{"compound": "the reaction Ti(CH3)Cl3* → TiCl3* + CH3* on Al-terminated γ-TiAl(110) precovered with 6.6 C2H5 per nm²", "system": "1.37 nm² cell", "method": "rev-vdW-DF2", "remark": "the barrier may be far too high, as the path may not begin at the reactant's lowest pose; the surface itself rearranges; the layer rearranges into a higher form than its reference, and a lower one may exist; may include a further rebuilding of the surface", "Ti-C distance in the transition state (breaking bond) [Å]": 3.02, "magnitude of the transition state's imaginary frequency (rigid slab) [cm-1]": 75, "net Bader charge on the adsorbate in the transition state [e]": -1.62, "zero-point correction to the forward barrier [eV]": 0.04}
{"compound": "reaction Ti(CH3)2(Cp)* → Ti(CH3)2* + (Cp)* on N/Ti-terminated TiN(100)", "method": "rev-vdW-DF2", "remark": "the saddle has no imaginary mode on a rigid slab", "Ti-C distance in the transition state (breaking bond) [Å]": 3.06, "net Bader charge on the adsorbate in the transition state [e]": -0.24, "zero-point correction to the forward barrier [eV]": -0.12}
{"compound": "reaction Ti(CH3)2Cp2* → Ti(CH3)Cp2* + CH3* on Si/Ti-terminated C54-TiSi2(131) (axes a < b < c)", "method": "rev-vdW-DF2", "remark": "the barrier may be too low, as DFT didn't follow the whole path", "Ti-C distance in the transition state (breaking bond) [Å]": 3.60, "magnitude of the transition state's imaginary frequency (rigid slab) [cm-1]": 52, "net Bader charge on the adsorbate in the transition state [e]": -0.44, "zero-point correction to the forward barrier [eV]": -0.07}
{"compound": "Ti(cyclo[CCHCHCHCHCH])(C6H6)* → Ti(C6H6)* + cyclo[CCHCHCHCHCH]* on the Si/Ti-terminated Ti5Si3(0001) surface", "method": "rev-vdW-DF2", "remark": "the program warned about an electronic state; a much lower path may exist", "Ti-C distance in the transition state (breaking bond) [Å]": 2.53, "magnitude of the transition state's imaginary frequency (rigid slab) [cm-1]": 21, "zero-point correction to the forward barrier [eV]": 0.11}